Y₂GeBr₂ in R3̄m, no. 166 by LDA → bulk elastic modulus 32 GPa
YPd in Cmcm, no. 63, +2.4% strain along [010], no Poisson relaxation by MEAM (force field) → E_strain 7.924 meV per atom, applied uniaxial stress (σ > 0 for tension) 4.717 GPa
LaMg2Si2 in I4/mmm by MS2 (remark: doubtful: it includes the strain energy of another functional's geometry) → formation enthalpy -0.5 eV/atom
Cu3Au-type PtCu₃, +2.4% biaxial strain in (001), no Poisson relaxation by SevenNet-0 (machine-learned potential) → lowest zone-center optical phonon frequency (negative if imaginary) 94.38 cm-1
BaCaS2 in R-3m by r2SCAN → bulk elastic modulus 51 GPa
HgBe₃STe₃ in Amm2, no. 38 by MACE-MPA-0 (machine-learned potential) (remark: without LO-TO splitting) → ω_max(Γ) 509 cm-1
CsZnP in P6₃/mmc, no. 194 by r2SCAN → volume 28 Å3/atom
full-Heusler TaFe2Al in Fm-3m by HSE06 → calculated bandgap 1.8 eV
beta-lead(II) oxide, under biaxial strain of -1% in the (100) plane by HSE12 → calculated bandgap 3.2 eV [experiment: unstrained PbO (massicot, Pbcm): band gap = 2.8 eV]
Ba₂Ag in I4/mcm, no. 140 by optB88-vdW → DOS within ~0.2 eV of EF 1.245 states/eV per atom
TaVSi₂P₂ in P4mm, no. 99 by PBEsol+DMFT → highest long-lived on-site d-electron moment in the paramagnetic (PM) phase 0.107 μ_B, largest unscreened (instantaneous) d-shell local moment 1.782 μ_B, mass enhancement m*/m 1.096
D019 WCo3 in P63/mmc, -2% uniaxial strain along [0001] by PET-OMat-S (machine-learned potential) → lowest zone-center optical phonon frequency (negative if imaginary) 108.5 cm-1